First-principles data

crystal & space group & theory & calculated E$_g$ (direct) [eV] \\
\hline
HgBe$_4$Se$_2$Te$_3$ & R3m, #160 & HSE06 & 0.983 \\